According to PET-MAD-S 1.6+D3(BJ) (machine-learned potential), monoclinic AuAlSSe (Cc) (remark: without LO-TO splitting) has an ω_max(Γ) of 440 cm-1.

According to PET-OMat-S (machine-learned potential), orthorhombic ZrTa7Si8 (Amm2) (remark: without LO-TO splitting) has an ω_max(Γ) of 404 cm-1.